amorphous gallium zinc oxide with an atomic Ga:Zn ratio of 2:1, Ga atom (bonded to 4 O; 3.92 Å from the defect) at interstitial H (charge +1; as a hydroxyl; nearest metals Ga at 2.3 Å, Ga at 2.4 Å, Ga at 2.6 Å, Ga at 3.3 Å and Ga at 3.3 Å) by r²SCAN (remark: not checked against measurements; a learned potential made the glass; without the cell's charged background, about 0.2 eV higher per unit of positive charge; with the core hole its sign may differ) → ΔE_B(Ga 1s, initial state) with respect to the pristine-film Ga average -0.09 eV, initial-state Ga 1s core-level shift (CLS) from the same atom's binding energy in the pristine structure -0.01 eV